DFT results

PBE0-D3(BJ) predicts that the gas-phase reaction MnCp(CO)2(py) → MnCp(CO)2 + pyridine (py: pyridine) has an initial-state Mn-N bond length for the ligand that is lost of 2.018 angstrom, a Σ(Wiberg-Mayer bond orders) to the leaving ligand of 0.40, a reciprocal of the compliance constant of the bond that breaks of 151 N/m, a QTAIM charge of the leaving ligand in the reactant of 0.07 e and an electronic bond dissociation energy without fragment relaxation of 168 kJ mol⁻¹.